Calculated properties

DFT-r2SCAN gives orthorhombic barium manganese oxide BaMn₂O₃ (space group Immm, #71) an elongation ratio of the Wulff shape of 1.04, a degree of flatness of the equilibrium particle shape of 1.14, a largest {hkl} Wulff area fraction of 43 %, a weighted surface energy γ̄ (Wulff shape) of 0.858 J m-2, an E_f of a 5 nm nanoparticle of -2.149 eV/atom and a particle sphericity from the Wulff construction of 0.95.